Computed values

Crystal; Symmetry; Case; Method; Mean atomic volume [A^3/atom]
Na2PtSe2; C2/m; -; r2SCAN+rVV10; 22.6
GdPd₂Ge₂; I4/mmm; -; GGA-PBE; 18.9
YTiSi; P4/nmm; no spin; r2SCAN+D4; 20.4
Ge₂SbTe₂; R3m; -; vdW-DF3-opt2; 28.1